compound	symmetry	system	functional	remark	result
WCrB2 (110)	I41md, No. 109	6.4 Å film	MS1	-	average DOS within approximately ±0.4 eV of the Fermi level 0.508 states/eV per atom
Ba3La4O9	R3, No. 146	Y-on-La substitution (site 4 of 4), 1 in 8	r²SCAN+SOC	doubtful: it includes the strain energy of another functional's geometry	ΔE_sub -0.91 eV
Cd2HgTe3 (010)	Imm2, No. 44	6.9 Å film	MS-PBEl	-	calculated Eg^dir 1.258 eV
Ta2NbMoS8	Pmm2, No. 25	Te-on-S substitution (next to 2 Mo and 1 Ta), 1 in 16	DFT (r2SCAN)	-	average DOS within approximately ±0.4 eV of the Fermi level 0.513 states/eV per atom
A15 Ta3Sn	-	-	WC	-	average DOS within approximately ±0.4 eV of the Fermi level 1.034 states/eV per atom
MgP2	P43212, No. 96	Ca-on-Mg substitution, 1 in 16	hybrid DFT (HSE06)	-	calculated maximum bandgap in the neighbourhood of the Fermi energy 2.016 eV; calculated highest occupied to lowest unoccupied eigenvalue gap 2.016 eV
Rb2GeClBr3	Immm	(100) surface, 5.2 Å film	PET-OMat-S (machine-learned potential)	-	specific surface energy 0.07 J/m2
La4PdPSe2	P2/m, No. 10	-	hybrid DFT (HSE06)	-	average DOS within approximately ±0.4 eV of the Fermi level 0.493 states/eV per atom; VRH shear modulus G 31.92 GPa; VRH Young's modulus 83.03 GPa; ω_max(Γ) of the simulation cell 260.5 cm^-1; isotropic Poisson ratio (VRH) 0.301; speed of sound (longitudinal, polycrystalline) 4.222 km s⁻¹